Simulation summary

## ErH2(BH4) (No. 14), nonmagnetic calculation
r²SCAN+rVV10 results
remark: 4f levels left out
calculated bandgap: 2.83 eV